Task: estimate the DFT (PBEsol) result for body-centered cubic potassium.
Answer: density 0.939 g/cm³
As measured, K (Im-3m) has a density of 0.86 g/cm³ (bcc).

Q: What does MACE-MPA-0 (machine-learned potential) give for SbAs3Ta4O16 (P2) (remark: doubtful: the cell and its end members may not have kept one structure)?
A: The energy of mixing from AsTaO4 and SbTaO4 in the Pnna structure is -0.574 meV/atom.

Task: estimate the hybrid DFT (HSE06) result for a (110)-oriented surface of cubic aluminum phosphide (thickness t = 9.7 Å).
Answer: electron affinity 4.6 eV

Q: What does MACE-MPA-0 (machine-learned potential) give for Pt2GeSi (Pmn21)?
A: The elastic Debye temperature is 273.1 K.

Q: What does DFT (PBEsol) give for Pt10In2AsP (Pmmm)?
A: The density of states within about 0.4 eV of the Fermi level is 0.232 states/eV per atom.

Task: estimate the HSE06@PBE result for gallium phosphide (GaP).
Answer: computed smallest direct gap 2.804 eV
As measured, GaP (F-43m) has a smallest direct gap of 2.78 eV (zincblende, 300 K).

Task: estimate the HSE06@PBE result for a neutral Sn vacancy in tin(II) bromide (SnBr2) (Pnma) (24-atom supercell).
Answer: computed gap between filled and empty levels 1.793 eV

Task: estimate the DFT (PBEsol) result for HfTiMo2O8 (P2).
Answer: energy of formation -2.5 eV per atom